First-principles data

Compound  Space group  Theory  Remark  Energy of mixing ΔE_mix (reference states: Ir₂Cu₃Al₅ and Ru₂Cu₃Al₅, both in space group C2/m) [meV per atom]
RuIrCu3Al5  Cm  optPBE-vdW  doubtful: it includes the strain energy of another functional's geometry  2.810